First-principles data

TlTbS2 (thallium terbium sulfide) [R-3m]; r2SCAN+rVV10 and r2SCAN; average LO phonon energy 28 meV
Ba4O3 (barium oxide) [P-43m]; r2SCAN+rVV10; vibrational Helmholtz free energy at 50 K 29 meV per atom; vibrational Helmholtz free energy at 100 K 23 meV per atom; vibrational Helmholtz free energy at 200 K -1 meV per atom; vibrational Helmholtz free energy at 298 K -35 meV per atom; vibrational Helmholtz free energy at 600 K -183 meV per atom; vibrational Helmholtz free energy at 1000 K -439 meV per atom
calcite-type GaBO3 [R-3c], hole-type charge carriers; HSE06 with spin–orbit coupling; Seebeck coefficient at 600 K and a carrier concentration of 1e+18 cm⁻³ 868 μV/K; Seebeck coefficient at 600 K and a carrier concentration of 1e+19 cm⁻³ 670 μV/K; Seebeck coefficient at 600 K and a carrier concentration of 1e+20 cm⁻³ 472 μV/K; Seebeck coefficient at 600 K and a carrier concentration of 1e+21 cm⁻³ 275 μV/K
ZnInPS [R3m], electrons; HSE06 with spin–orbit coupling; peak τ-scaled power factor σS²/τ at 300 K 1.6 ×10¹⁰ W/(m K² s); peak τ-scaled power factor σS²/τ at 600 K 4.4 ×10¹⁰ W/(m K² s); peak τ-scaled power factor σS²/τ at 900 K 7.9 ×10¹⁰ W/(m K² s)